DFT results

crystal & symmetry & functional & result \\
\hline
monoclinic Li1 P6 Zr5 & C2/m & r2SCAN & plasma frequency ω$_p$ 4.32 eV; √⟨v_F²⟩ 6.37 ×10⁵ m/s; ρ$_{0λ}$ product 17.6 ×10⁻¹⁶ Ω m²; minimum plasma energy ħω_p 4.04 eV; highest plasma frequency ω$_p$ in any direction 4.81 eV; resistivity–mean free path product along the best axis 14.6 ×10⁻¹⁶ Ω m² \\
orthorhombic Nb1 O6 Te1 Tl1 & Ima2 & r²SCAN+SOC & valence-band spin-splitting energy 0.00 meV; conduction-band spin splitting 0.00 meV; spin-splitting coefficient α for conduction electrons 0.05 eV Å \\